DFT results

Formula  System  Theory  r(H–N) for the bond made in the reaction [angstrom]  H–N Mayer BO (bond made in the reaction)
the product complex of the gas-phase protolysis Rh(Me-amd)(CO)2 + HBr → RhBr(CO)2 + HMe-amd  singlet; HMe-amd: N,N'-dimethylacetamidine, Me-amd: N,N'-dimethylacetamidinate  ωB97X-D3(BJ)  1.01  0.94